Computed values

optB88-vdW//rev-vdW-DF2 predicts that the reaction Al(Me-amd)* → Al* + Me-amd* on Al-terminated Ni2Al3(10-11) (Me-amd: N,N'-dimethylacetamidinate) (remark: this method puts whole depositions too far uphill) has a reaction energy for separately adsorbed reactants and products of -0.43 eV.
r²SCAN+rVV10//rev-vdW-DF2 predicts that the reaction SiHBr3* → SiHBr2* + Br* on W(110) (remark: not checked against measurements) has a reaction energy for separately adsorbed reactants and products of -3.29 eV.
RPBE//rev-vdW-DF2 gives the bond-breaking step Si2H6* → SiH3SiH2* + H* on silicon-precovered ruthenium (10-15), 5.9 Si nm⁻² (1.35 nm² cell) (remark: not checked against measurements; an adsorbate has partly split; an adsorbed state may be short-lived; it may split as it lands) a reaction energy for separately adsorbed reactants and products of -0.98 eV.
r²SCAN+rVV10//rev-vdW-DF2 gives the surface step Ir(C2H4)(acac)* → Ir(C2H4)* + acac* on the Ir(100) surface (acac: acetylacetonate) (remark: this method puts whole depositions too far uphill) a reaction energy for separately adsorbed reactants and products of -0.13 eV.